Compound	Symmetry	Case	Method	Remark	Result
ordered Ge0.5Si0.5O2(100) surface	Cmmm	d_slab = 9.1 Å	PBEsol	-	calculated Eg^dir 2.501 eV
Si2CGe(010) surface	Cm	d_slab = 3.5 Å	PBE	-	ionisation energy 4.8 eV
VTaTe8	P422	-	RPBE	-	magnetic moment per atom 0.1 μB per atom
YCl3	C2/m	atomically thin sheet, 2L	PBE+D3(BJ)	doubtful	CBM effective mass 1.42 m₀
PbSe	-	(001)-cut slab, t ≈ 9 Å, outermost Pb atoms replaced with Sr	MS2	-	calculated band gap 1.3 eV
AuRbO(110) surface	I4/mmm	d_slab = 14.0 Å	HSE06@PBE	-	ionisation energy 4.4 eV
ordered HgS0.25Te0.75	I-42m	-	r2SCAN	-	lattice parameter a 6.432 Å; cell parameter along the c axis 12.77 Å
Al	-	(0001)-cut slab, t ≈ 12 Å, outermost Al atoms replaced with Fe	PBE	-	calculated band gap 0.0 eV